Calculated properties

According to HSE06, LiMgLa₂Ru₂Si₄ (C222, orthorhombic) (+1.5% isotropic strain within the (001) plane) has an average DOS within approximately ±0.2 eV of the Fermi level of 0.547 states/eV per atom, a strain energy per atom of 4.600 meV atom⁻¹ and a mean in-plane stress σ_∥ (positive = tensile) of 2.648 GPa.
At the vdW-DF level, ZrIr₂Au (P4/mmm, tetragonal) (uniaxial [001] strain of +2%) shows an average DOS within approximately ±0.2 eV of the Fermi level of 0.786 states/eV per atom and an average band velocity magnitude at E_F of 3.325 10⁵ m/s.